First-principles data

parallel bilayer PtSe$_{2}$ with AbC BcA stacking, sites lettered from the bottom, anions in capitals / DFT (LDA) (remark: not checked against measurements) / valence-band maximum (VBM) vs. vacuum above the slab -5.346 eV / E$_{CBM}$ w.r.t. the vacuum above the top surface -4.746 eV
Si(100)-(2×1):Cl with Cl–Si–Si–Cl dimers, C atom (in C4H10Ga; bonded to 2 H, C and Ga; one of 2 alike) of reacted GaEt3 (split into C4H10ClGa (with Cl from the slab, with no bond to the surface) and C2H5 (on Si)), coverage 0.85 per nm² / PBEsol ΔSCF on r2SCAN+rVV10 geometries (remark: its lab check passed, but had no case like this; other products may be lower) / C 1s XPS peak position on a binding-energy scale zeroed at the adsorbate-free surface's vacuum level and calibrated with one measured line 288.92 eV
α-cristobalite SiO2(101) with 4.9 single silanols per nm², reaction Hf-O-H* + Hf(NMe2)4 → Hf-O-Hf(NMe2)3* + HNMe2 (next cycle's ligand exchange; following O-H* + HfCl4 → O-HfCl3* + HCl and then O-HfCl3* + H2O → O-HfCl2(OH)* + HCl and then O-HfCl2(OH)* + H2O → O-HfCl(OH)2* + HCl and then O-HfCl(OH)2* + H2O → O-Hf(OH)3* + HCl; the grafted Hf is bonded to one O and one OH of the surface), 1.63 nm² cell / RPBE//r2SCAN+rVV10 (remark: r2SCAN+rVV10 missed its lab check on barriers; a lower path may exist; other bonds change too) / activation barrier relative to the adsorbed state 0.10 eV / saddle-point energy relative to the separated reactants 0.17 eV / reverse barrier from the adsorbed products 1.02 eV / overall energy barrier including desorption (largest rise from any state to a later one) 0.36 eV
second transition state for In–N bond cleavage in In(OH)F(H$_{2}$O)-NHIn(OH)$_{2}$(H$_{2}$O) (InN cluster model) by HCl in aqueous solution, 3 further explicit waters, etchant at 1 mol/L, its parts already together, a path on which the metal first binds the new group; at this point: In-N breaks / B3LYP-D4/C-PCM / In–N_LG distance (LG: leaving group) 3.160 angstrom / imaginary frequency (absolute value) 125 1/cm
B-doped layered hexagonal AlN (8.33% of cation sites, layers held flat), clamped to the wurtzite phase's (0001) plane at -1% biaxial strain, one quasi-random Al44B4N48 cell / r2SCAN+rVV10 (remark: not checked against measurements) / energy relative to the wurtzite film 462.1 meV per formula unit
aqueous conversion of [In(HO2)3(H2O)3] (octahedral, singlet, ligand bound by 3 O, protonated at O ×3) to [In(HO2)3(H2O)4] (pentagonal bipyramidal, singlet, ligand bound by 3 O, protonated at O ×3), balanced by liquid water; ligand, in any protonation state: peroxide / LC-ωPBE-D3(BJ)/SMD//B3LYP-D4 with no outer waters (remark: not checked against measurements) / ΔG⦵ at 25 °C 30.5 kJ mol⁻¹
a single Cu adatom at a close-packed step, with Sn in every second site of its edge, of Cu(100) / transition-state theory on PBEsol with r2SCAN+rVV10's prefactor (remark: the same calculation in r2SCAN+rVV10 missed its lab check on barriers; the adatom is metastable, as it's lower once it enters or rearranges the surface; the added element's arrangement is assumed) / on-terrace surface-diffusion hopping rate per path at 25 °C 79 s⁻¹ / on-terrace surface-diffusion hopping rate per path at 100 °C 11000 s⁻¹ / on-terrace surface-diffusion hopping rate per path at 250 °C 3e+06 s⁻¹ / on-terrace surface-diffusion hopping rate per path at 400 °C 6.8e+07 s⁻¹
monoclinic InGaZnO$_{4}$ (indium gallium zinc oxide) (P2/m), native oxygen interstitial, Ga and Zn ordered in rows, charge -1, spin 1/2, about Cs symmetry, nucleus: Ga with 5 O at 1.82 to 2.09 Å, 3.35 Å from the atom with the most spin / DD-PBE0 on HSE06 geometries (remark: this charge is never the stable one; the state is in doubt) / ⁶⁹Ga quadrupolar coupling constant C$_{Q}$ 16.6 MHz / Voronoi atomic spin population ρ -0.003 electrons
8-formula-unit perovskite BaTiO$_{3}$ cell containing 1 Ga and 1 Nb in place of Ti atoms, lowest arrangement found, stress-free, space group Cm / r2SCAN+rVV10 (remark: not checked against measurements) / theoretical band gap E$_{g}$ 2.33 eV
TiO$_{2}$/HfO$_{2}$ superlattice (rutile phase, (001) stacking), 2 and 1 cation planes in turn, stress-free, space group P21/c, the ideal rutile cell's axes a ≤ b / DFT-PBEsol (remark: not checked against measurements; the rutile cell can't hold a distortion that may lower it; functionals give different space groups) / a-axis length 4.674 angstrom / lattice parameter b 4.676 angstrom / length of lattice vector c 3.034 angstrom / V/f.u. 33.15 Å^3
O vacancy occupied by two H in amorphous In$_{2}$O$_{3}$, mean over sites / HISS + transition-state theory with r2SCAN prefactors (remark: a learned potential made the glass; not checked against measurements; in r2SCAN it would probably ionise first at some sites) / log10 of the hop rate (s⁻¹) for the lowest-barrier H jump between metal atoms, charge state 0, 100 °C 3.3 / log10 of the hop rate (s⁻¹) for the lowest-barrier H jump between metal atoms, charge state 0, 250 °C 6.0 / log10 of the hop rate (s⁻¹) for the lowest-barrier H jump between metal atoms, charge state 0, 400 °C 7.5
transformation of surface-bound Ti(NH$_{3}$)I$_{4}$ into surface-bound Ti(NH$_{2}$)(HI)I$_{3}$ on the nitrogen/titanium-terminated (100) face of TiN / harmonic transition-state theory on optB88-vdW//rev-vdW-DF2 (remark: the same calculation in rev-vdW-DF2 missed its lab check on barriers; further bonds break past the saddle) / log10(k$_{1}$/s⁻¹), forward step, T = 200 °C -8.4 / log10(k$_{1}$/s⁻¹), forward step, T = 300 °C -4.6 / log10(k$_{1}$/s⁻¹), forward step, T = 400 °C -1.8
clean cobalt (0001) surface, MoO2Cl2 adsorbed on a full inhibitor layer of butanethiol (bound by BuSH → C4H9S* + ½ H2; 6.1 per nm²), less one molecule per cell,, 1.47 nm² cell / transition-state theory on r2SCAN+rVV10 (remark: not checked against measurements; with estimated vibrations) / activation energy for molecular desorption from the Arrhenius equation at 400 °C 1.98 eV / log10(A$_{des}$ / s⁻¹) for molecular desorption at 400 °C 17.2 / log10 of the molecular desorption rate constant in s⁻¹ at 250 °C -1.9 / log10 of the molecular desorption rate constant in s⁻¹ at 400 °C 2.4 / log10 of the molecular desorption rate constant in s⁻¹ at 550 °C 5.1
Al single atom on defective free-standing 1H-MoSe$_{2}$ monolayer with a seven-atom vacancy (1 Mo + its 6 Se neighbours) / HSE06+rVV10 on r2SCAN+rVV10 geometries (remark: the same calculation in r2SCAN+rVV10 missed its lab check; the empty opening is metastable) / adsorption energy at the most stable site, relative to the isolated atom (positive = bound) 6.07 eV / energy change from an adatom on the pristine sheet to the most stable site -4.59 eV
clean ruthenium (0001) surface, reaction [C5H9O2]* + Ru(tmm)(CO)3 → [C5H9O2]Ru(tmm)(CO)2* + CO (Ru(tmm)(CO)3 = tricarbonyl(trimethylenemethane)ruthenium) at a full inhibitor layer of pivalic acid (bound by tBuCOOH → C5H9O2* + ½ H2; 3.8 per nm²), less one molecule per cell,, 1.57 nm² cell / r2SCAN+rVV10 (remark: not checked against measurements; from a constrained structure, not a true saddle; the products lie above the transition state) / E$_{TS}$ − E(separated reactants) 0.23 eV
β-Si$_{3}$N$_{4}$ (P6$_{3}$/m), defect pair of a carbon dopant on a silicon site and an oxygen dopant on a nitrogen site, charge 0, spin 1/2, on the N site with 3 Si at a mean 1.73 Å, about Cs symmetry, nucleus: N with 1 C at 1.44 Å and 2 Si at 1.77 Å, 1.44 Å from the atom with the most spin / DFT-HSE06 / isotropic ¹⁴N hfcc -3.24 MHz / b(¹⁴N) in A∥ = a + 2b 3.89 MHz / Voronoi atomic spin population ρ 0.071 electrons / N$_{s}$↑ − N$_{s}$↓ in the atom's PAW sphere -0.001 electrons / spin-up minus spin-down p occupation in the atom's PAW sphere 0.027 electrons
gas-phase reaction Sn(dmamp)2 + HF → SnF(dmamp) + Hdmamp, dmamp: 1-dimethylamino-2-methyl-2-propoxo / transition-state theory on PBE0-D3(BJ) (remark: not checked against measurements; the saddle lies below the separated products; the reactants first form a complex; the barrier from the reactants' complex may be much higher) / log10(k$_{obs}$/s⁻¹) under pseudo-first-order conditions, 100 Pa co-reactant, 200 °C 5.8 / log10(k$_{obs}$/s⁻¹) under pseudo-first-order conditions, 100 Pa co-reactant, 300 °C 5.1 / log10(k$_{obs}$/s⁻¹) under pseudo-first-order conditions, 100 Pa co-reactant, 400 °C 4.7
dissociative electron attachment to gas-phase RuO$_{2}$Cl$_{2}$ yielding Cl⁻ and RuO$_{2}$Cl / B2GP-PLYP-D3(BJ)//ωB97X-D3(BJ) (remark: not checked against measurements) / 0 K thermochemical limit for the reaction -1.02 eV
Sc/Nb co-doped tetragonal HfO$_{2}$ (P42/nmc) with 6.25% Sc and 6.25% Nb on the cation sites, stress-free, one quasi-random Hf28Sc2Nb2O64 cell / DFT-r2SCAN (remark: not checked against measurements; the tetragonal cell is distorted, and is tetragonal only on average; the cell is held, and may deform if free) / mean optical dielectric constant 4.79
host-network oxygen near the interface of a-InGaZnO$_{4}$ covered by a-SiO$_{2}$, 4.2 Å into the amorphous InGaZnO4 from interface 1, total charge +1, reaction: O-H → H on another O, sought towards the channel's middle / DFT-r2SCAN (remark: one path at one site in one model; not checked against measurements) / activation energy of the reverse reaction 0.31 eV
first transition state in the aqueous cleavage of the Si-O bond of Si(SiH3)3-OH (a cluster model of silicon) by HF2⁻, 3 further explicit waters, etchant at 1 mol/L, associative path; at this point: Si-F forms and 2 H transfers / B3LYP-D4/C-PCM / Si–O_LG distance (LG: leaving group) 1.696 angstrom / imaginary frequency (absolute value) 95 1/cm / bond-forming Si–F distance 2.188 angstrom / entering group–reaction centre–leaving group angle 84 °
Cl on O's site in amorphous In-Ga-Zn oxide (In:Ga:Zn = 1:3:6), at an O site originally bonded to Zn at 1.93 Å, Zn at 1.98 Å, Zn at 2.00 Å, Zn at 2.11 Å, Fermi level at the conduction band minimum, against ½Cl2 and ½O2 / DFT-HSE06 (remark: a learned potential made the glass; not checked against measurements; one site in one model) / energy required to form the defect in charge state +1 1.28 eV / energy required to form the defect in charge state -1 3.20 eV
tetragonal TaP (tantalum phosphide) (I4$_{1}$md), free-standing 0.65 nm thick (112) film, 6 atomic layers, unlike faces with the top one Ta-terminated / RPBE on rescaled r2SCAN geometries (remark: functionals differ widely on its moments) / highest atom-resolved magnetic moment 0.13 μB / lowest signed atom-resolved magnetic moment (positive along the largest moment) 0.00 μB / sum of local magnetic moments per 12-atom cell 0.26 μB
the gas-phase reaction Hf(N(CH3)2)3Cp → Hf(CH3NCH2)(N(CH3)2)Cp + HN(CH3)2 / r2SCAN+rVV10//PBE0-D3(BJ) (remark: the same calculation in ωB97M-V missed its lab check on main-group barriers; the saddle lies below the separated products) / single-step activation enthalpy at 298 K 125.5 kJ mol⁻¹
amorphous indium gallium zinc oxide with an atomic ratio of In:Ga:Zn = 1:2:1, mean spectrum of 8 random O atoms, defect-free, quenched sample 2, 1 eV broadening, energy scale calibrated to ZnO's measured peak / r2SCAN with half a core hole (remark: not checked against measurements; a learned potential made the glass) / O K-edge XANES peak height (absolute cross section, peak 1 of 2) 0.91 Mb / σ$_{abs}$ at O K-edge peak 2 of 2 1.01 Mb
amorphous Al$_{2}$O$_{3}$ with 7.2 OH/nm², inhibitor layer of acetic acid (bound by AcOH + OH* → C2H3O2* + H2O), 1.11 nm² cell, 0.9 molecules per nm² / r2SCAN+rVV10 (remark: one patch of a glass that a learned potential made; the slab has a lower form) / E$_{HOMO}$ − E$_{vac}$ of the slab -6.09 eV / energy of the slab's lowest empty electronic level with the vacuum level at zero -1.55 eV
monoclinic ZrO2 (P21/c), Pt on Zr's site / G0W0@r2SCAN + r2SCAN relaxation energies (remark: spin-orbit coupling matters here, and is left out; less sure for a partly filled d or f shell; the host's gap may be too narrow; not converged with the cell's size; not checked against measurements) / (0/+) thermodynamic transition level above the valence band edge 0.73 eV
Mo(CO)6 adsorbed on W(110), with half a layer of O in threefold hollows (2×1), coverage 0.88 per nm², intact / r2SCAN+rVV10 (remark: at best metastable, as a reacted form is lower in r2SCAN+rVV10; a bond of the surface opens) / surface distortion energy 1.22 eV / adsorbate strain energy (distortion/interaction analysis) 8.05 eV / adsorbate-surface interaction energy E$_{int}$ at the adsorbed geometry -10.67 eV / nonlocal vdW term of the adsorption energy -1.04 eV
bond scission in SiBrN(CH$_{3}$)$_{2}$* yielding SiN(CH$_{3}$)$_{2}$* + Br* on hexagonal MoSi$_{2}$(10$\bar{1}$1) terminated by Si atoms / r2SCAN+rVV10//rev-vdW-DF2 (remark: the same calculation in rev-vdW-DF2 missed its lab check) / reaction barrier measured from the adsorbed reactant 0.58 eV
pristine amorphous HfO$_{2}$, reaction Hf(NEtMe)4 → Hf(NEtMe)3* + NEtMe* (Hf(NEtMe)4 = tetrakis(ethylmethylamido)hafnium), 1.19 nm² cell, gas at 10 Pa / transition-state theory on optB88-vdW//r2SCAN+rVV10 (remark: r2SCAN+rVV10 missed its lab check on sticking probabilities; crowded by its periodic images; one patch of a glass that a learned potential made; the adsorbed molecule has a nearly broken bond) / Arrhenius activation energy E$_{a}$ with the adsorbed state as initial state, T = 250 °C 0.38 eV / log10(k/s⁻¹) from the adsorbed state at 250 °C 8.4
freestanding Hf$_{0.5}$Zr$_{0.5}$O$_{2}$ membrane with (111) faces and 5 cation layers, derived from the polar oIII polymorph (Pca2_1), polar axis c, Hf and Zr in alternate planes, with 1 × (F⁻ added on the positive face and O replaced by F on the negative face) per 45 Å² cell / LDA on r2SCAN+rVV10 geometries (remark: not checked against measurements) / surface energy per unit area (mean of both faces, relative to the crystal and free HF and H2O at 0 K) 1.00 J m-2 / energy with respect to the bulk monoclinic (P21/c) phase and isolated HF and H$_{2}$O molecules at 0 K 325.9 meV per cation / polymorph energy of the bulk from which the slab was cut, measured from the monoclinic (P21/c) bulk 43.3 meV per cation / formation energy per surface charge pair from the bare film and HF, with H$_{2}$O as byproduct (negative values are favorable) -3.359 eV / vacuum level step across the film (positive-polarization side minus negative-polarization side) 0.42 eV
gas-phase dissociative ionization e⁻ + Ir(acac)(chd) → Ir(acac) + chd⁺ + 2 e⁻, acac: acetylacetonato, chd: 1,3-cyclohexadiene / B2GP-PLYP-D3(BJ)//ωB97X-D3(BJ) (remark: not checked against measurements) / 0 K thermochemical limit for the reaction 12.61 eV